We ran DFT-LDA on BaCaO₄Sr₂ (P4/mmm, tetragonal) (remark: doubtful: the cell and its end members may not have kept one structure) and found that its mixing enthalpy with respect to Pm3̄m Sr₃CaO₄ and Pm3̄m Ba₃CaO₄ is 41.55 meV atom⁻¹.